When Mg$_{3}$Ir$_{2}$PtIn$_{3}$ in P-62m is calculated with r²SCAN+SOC, the mean atomic volume is 17.7 Å3/atom.